With r2SCAN+rVV10 shifted to the HSE06 gap, we obtain for C12H15NO5S (P21) a principal index of refraction at λ = 589 nm with vibration direction 28° from c of 1.58, a n (E ∥ b, λ = 589 nm) of 1.73 and a n (λ = 589 nm, E at 40° to a) of 1.77.

Calculations on Ba2TiNbS6 (#166) with r2SCAN shifted to the HSE06 gap yield an ordinary index n_o at 589 nm (E ⊥ c) of 3.12 and a RI at 589 nm (along c) of 2.77.

Calculations on Rb2Mg2O3 (P21/c) with r2SCAN shifted to the HSE06 gap yield a refractive index along a* (λ = 589 nm) of 1.71, a RI at 589 nm (along c) of 1.73 and a n (E ∥ b, λ = 589 nm) of 1.74.

Calculations on RbPbRhCl6 (P312) with r2SCAN+rVV10 shifted to the HSE06 gap yield an ordinary index n_o at 589 nm (E ⊥ c) of 1.94 and a RI at 589 nm (along c) of 1.87.